Calculated properties

PBEsol ΔSCF on r2SCAN+rVV10 geometries run on Ru(0001) surface with a 1/4 ML p(2×2) oxygen adlayer in hcp hollow sites, surface Ru atom (bonded to 9 Ru, and to N of the adsorbate; 1.1 Å below the adsorbate-free surface's top heavy atom) beside intact adsorbed HNEt2, coverage 0.99 × 10¹⁴ cm⁻² (remark: its lab check passed, but had no case like this) finished: Ru 3d5/2 core-level binding energy relative to EF (calibrated against one experimental peak) = 279.71 eV, Ru 3d5/2 binding energy shift relative to the substrate peak = -0.28 eV